* monoclinic HfO2 (space group P21/c), N on O's site, charge +2, spin 1/2, on the O site with 3 Hf at a mean 2.08 Å, about C1 symmetry, nucleus: O with 3 Hf at 2.05 to 2.11 Å, 2.71 Å from the atom with the most spin: r²SCAN on HSE06 geometries quadrupole coupling eQVzz/h of ¹⁷O -0.76 MHz, net spin on the atom (in its Voronoi cell) 0.031 electrons